Simulation summary

An N atom (bonded to 1 Ge at 1.90 Å and 3 Ga at 1.98 to 2.00 Å; bonded to the added Ge; 1.5 Å into the GaN from the interface at the Ga face (0001) of GaN) at a Ga dangling bond (backed by three N) with Ge in place of the Ga (charge +1; spin moment 1 μB; 0.9 Å into the GaN from the interface at the Ga face (0001) of GaN) in a stack of Al2SiO5 on (0001) GaN was studied in PBEsol ΔSCF on HSE06 geometries (remark: atoms' shifts narrowly missed their lab check; one small model of the interface), where its initial-state N 1s binding energy shift relative to the same atom in the defect-free structure equals 1.03 eV and its ΔE_B^final(N 1s), screening term only, vs. the same atom without the defect equals -0.20 eV.

An N atom (in C3H11AlN; bonded to 3 C and Al) of reacted AlH3(NMe3) (split into C3H11AlN (on Mo) and H (on Mo)) on clean Mo(110) (areal coverage of 0.89 per square nanometer) was studied in r2SCAN ΔSCF on r2SCAN+rVV10 geometries (remark: not checked against measurements; other products may be lower), where its initial-state part of the N 1s shift (relative to N bonded to 3 C and Al in gaseous AlH3(NMe3), after adding the adsorbate-free surface's work function) equals 1.95 eV.

An N atom (bonded to 2 C, and to La of the surface) of intact adsorbed pyridine on (0001)-oriented hexagonal La2O3 with a hydroxylated surface carrying 10.0 OH sites per nm² (areal coverage of 0.83 per square nanometer) was studied in r2SCAN ΔSCF on r2SCAN+rVV10 geometries (remark: not checked against measurements; one of several forms of this termination; the surface is metastable, as it has a lower form), where its initial-state part of the N 1s shift (relative to N bonded to 2 C in gaseous pyridine) equals 0.45 eV.